[rev-vdW-DF2] Ir-Pt compound IrPt (C2/m), (100)-oriented surface, 13.5 Å film: theoretical bandgap energy = 0.0 eV